[LAK on r2SCAN geometries] W_Ti-doped cubic SrTiO3 (Pm-3m) at 6.25% Ti-site occupancy (1.0×10^21 cm^-3), neutral dopants in a periodic supercell, undoped r2SCAN lattice parameters, without SOC (remark: not checked against measurements): dopant scattering potential for electrons (rms matrix element times cell volume, between states 0.80 Å⁻¹ apart and 0.09 eV from the band edge) = 85 eV Å³
[r2SCAN+rVV10] Li/P co-doped rocksalt AlN with 4.17% Li and 4.17% P on the cation sites, unstressed, disorder represented by a single Al44Li2P2N48 quasirandom cell (remark: not checked against measurements): lattice constant a = 4.031 Å
[r2SCAN+rVV10] 6L WS2 (AbA BcB AbA BcB CaC BcB), stacking written from the bottom layer up, anion sites capitalized (remark: not checked against measurements): mean electrostatic potential at layer 2's atoms minus layer 1's (from the bottom) = -45.9 mV, electron transfer upward from layer 1 to layer 2 = 1.65 ×10¹² cm⁻², mean electrostatic potential at layer 3's atoms minus layer 2's (from the bottom) = 54.8 mV, electron transfer upward from layer 2 to layer 3 = -1.74 ×10¹² cm⁻², mean electrostatic potential at layer 4's atoms minus layer 3's (from the bottom) = -55.1 mV, electron transfer upward from layer 3 to layer 4 = 1.73 ×10¹² cm⁻²
[transition-state theory with Eckart tunneling on r2SCAN-D4//ωB97X-D3(BJ)] the gas-phase abstraction Ta(CH3O)5 + NH2 → Ta(CH3O)4(HCHO) + NH3 (remark: not checked against measurements; overstated, as the saddle lies below the reactants): log10 of the rate constant in cm³ molecule⁻¹ s⁻¹ (100 °C, high-pressure limit) = -9.3, log10 of the rate constant in cm³ molecule⁻¹ s⁻¹ (200 °C, high-pressure limit) = -9.4, log10 of the rate constant in cm³ molecule⁻¹ s⁻¹ (300 °C, high-pressure limit) = -9.9, log10 of the rate constant in cm³ molecule⁻¹ s⁻¹ (400 °C, high-pressure limit) = -10.4
[r2SCAN+rVV10] bare alpha-Al2O3(0001), top Al atom (originally bonded to 3 O) carrying 3 Cl and 1 THF (the surface has 3 H on its O atoms), lateral cell area of 1.37 nm² (remark: a state may be metastable): Bader charge of the Al atom = 2.53 e, total Bader charge of the ligands = -2.51 e, outward displacement of the Al atom = 2.14 Å, length of the Al atom's shortest bond to the surface = 1.79 Å, number of the Al atom's remaining bonds to the surface = 1
[r²SCAN] In2O3 in the amorphous state, O atom (bonded to 4 In; 2.50 Å from the defect) at interstitial H (charge -1; as H on metal; nearest metals In at 1.8 Å, In at 2.0 Å, In at 3.1 Å, In at 3.2 Å and In at 3.2 Å) (remark: such values missed their lab check; a learned potential made the glass; usually not the lowest form at this charge): quadrupole coupling C_Q of ¹⁷O = 1.91 MHz, field-gradient asymmetry η = 0.89
[r²SCAN] B substituting for Cu in amorphous Cu50Ta50, avg. over sites (remark: a learned potential made the glass): Bader charge of B = -1.02 e, Bader volume of B = 11.5 Å³, magnetic moment of B = 0 μB, distance from B to its nearest atom = 2.17 Å
[DFT-LDA] O-deficient, Mg-doped monoclinic Hf0.75Zr0.25O2 (P21/c), 6.25% of cation sites holding Mg and 3.12% of O sites empty for charge neutrality, unstressed, disorder represented by a single Hf23Zr7Mg2O62 quasirandom cell: mean static permittivity (at fixed strain) = 17.1, lowest principal static permittivity (at fixed strain) = 14.7, middle principal static permittivity (at fixed strain) = 17.7, highest principal static permittivity (at fixed strain) = 18.8
[HSE] hafnium zirconate [Pc], W replacing Hf neighboring C replacing O (WHf–CO), polar orthorhombic phase, Hf and Zr in alternate (001) planes, charge -1, spin 1/2, on the O site with 1 Hf and 2 Zr at a mean 2.11 Å, about C1 symmetry, nucleus: O with 1 Hf at 2.04 Å, 1 W at 2.09 Å and 1 Zr at 2.11 Å, 2.09 Å from the atom with the most spin: principal ¹⁷O hyperfine value (smallest in size) = 2.58 MHz, principal ¹⁷O hyperfine value (middle in size) = 5.09 MHz, principal ¹⁷O hyperfine value (largest in size) = -11.9 MHz, core-polarization part of the isotropic ¹⁷O hyperfine coupling = 3.10 MHz
[PBE0-D3(BJ)//ωB97X-D3(BJ)] the gas-phase dissociative ionization e⁻ + Zr(tBu)(OMe)3 → Zr(OMe)3 + tBu⁺ + 2 e⁻ (remark: not checked against measurements): thermochemical threshold energy at 0 K = 9.20 eV
[RPBE//rev-vdW-DF2] adsorbed SiCl3 on the silicon-terminated (111) surface of NiSi2 already bearing 3.5 CH3 per square nanometer, simulation cell of 1.15 nm² in the surface plane (remark: the same calculation in rev-vdW-DF2 missed its lab check on clean surfaces): formation energy (against HCl(g), SiH4(g) and H2(g)) = -2.06 eV, change in adsorption energy from the clean surface (positive if weaker) = 0.25 eV
[r²SCAN] HfO2:Y,Mo (12.5 and 6.25 cat%, respectively) in the monoclinic P21/c phase, unstressed, disorder represented by a single Hf26Y4Mo2O64 quasirandom cell (remark: not checked against measurements): shortest edge of the pseudocubic cell = 5.145 Å, middle edge of the pseudocubic cell = 5.206 Å, longest edge of the pseudocubic cell = 5.321 Å